Simulation summary

We ran r2SCAN on La2Rh3PdSb4 in P-4m2 and found that its mass per unit volume is 8.89 g cm⁻³.